Computed values

1. CoAl [#221], randomly distributed substitutional Al on Co sites, 6.1 per 100 lattice sites, or 12% of the Co sites, begun with parallel moments: PBEsol N(EF) 0.53 states/(eV atom)